Calculated properties

[rev-vdW-DF2] α-cristobalite SiO2(101) with 4.9 single silanols per nm², band of the Si-O stretch of OH bonded to Si (mixed with the motion of the slab's own bonds; bend of OH bonded to Si; the higher in wavenumber of 2 such; 2 modes per cell) at the reacting site after the step O-MoCl4* + N2H4 → O-MoCl3(NHNH2)* + HCl (earlier: MoCl5 binds at O-H and loses Cl as HCl), 1.6 nm² cell (remark: the product may have lower forms): bond length averaged over the stretching bonds = 1.629 Å
[DFT (PBEsol)] clean Si(001)-2×1, band of the Ge-Si stretch of SiH3 bonded to Ge (one mode per cell) at the reacting site after the step SiH4(g) → SiH3* + H* (at neighbouring atoms of two dimers in one row (bare Ge and bare Ge)), 2.4 nm² cell (remark: the product may have lower forms): bond length averaged over the stretching bonds = 2.374 Å
[r²SCAN+rVV10] bare Ru(0001), band of the W-F stretch of F bonded to W (one mode per cell) at the reacting site after the step WF6 → WF5* + F*, 1.0 nm² cell (remark: the product may have lower forms): bond length averaged over the stretching bonds = 1.850 Å, k∥ (Cartesian, interatomic, along the bond) = 27.4 eV/Å²
[rev-vdW-DF2] hydroxylated α-Al2O3(0001), with 15.3 bridging OH per nm², band of the Hf-O stretch of OH bonded to Hf (mixed with the symmetric Al-O stretch of OH bonded to two Al and Hf; one mode per cell) at the reacting site after the step O-HfCl3* + H2O → O-HfCl2(OH)* + HCl (earlier: HfCl4 binds at O-H and loses Cl as HCl), 1.4 nm² cell (remark: the product may have lower forms): bond length averaged over the stretching bonds = 1.984 Å
[DFT (PBEsol)] β-Si3N4(0001) with 6.0 NH2 and 6.0 NH per nm², band of the Si-N stretch of NH2 bonded to Si (mixed with the motion of the slab's own bonds; the lower in wavenumber of 2 such; one mode per cell) at the reacting site after the step N-H* + Hf(NEtMe)4 → N-Hf(NEtMe)3* + HNEtMe, 1.5 nm² cell (remark: the product may have lower forms): bond length averaged over the stretching bonds = 1.754 Å
[DFT (PBEsol)] Ir(111) (clean), band of the symmetric Ir-Si stretch of Si bonded to two C and two Ir (mixed with the skeletal bend at Si bonded to two C and two Ir; one mode per cell) at the reacting site after the step SiMe3* → SiMe2* + Me* (earlier: SiMe3(NMe2) dissociates at its bond to NMe2), A_cell = 1.0 nm² (remark: the product may have lower forms): bond length averaged over the stretching bonds = 2.377 Å